First-principles data

Within DFT (LDA), the (101) surface plane of Cs₂GeCl₄Br₂ (I4/mmm, #139) (11.9 Å film) (remark: doubtful: it includes the strain energy of another functional's geometry) is found to have a surface formation energy of 0.11 J m-2. A neutral S vacancy (site 1 of 5) in TiPt4S10 (P-3m1) (45-atom cell) was studied in HSE06+D3(BJ), where its theoretical largest gap near EF equals 0.713 eV and its theoretical energy gap between occupied and unoccupied states equals 0.000 eV. The (010) surface plane of MgPb₂SSe₂ (Imm2, #44) (5.9 Å film) was studied in DFT-HSE06, where its mean distance to the closest neighbouring atom equals 2.682 Å, its film thickness (nucleus to nucleus) equals 3.777 Å and its smallest interatomic separation equals 2.606 Å. Within optB88-vdW, the (110) surface plane of Ca₄AuZn (P4/mmm, #123) (10.3 Å film) is found to have a vacuum work function of 3.08 eV.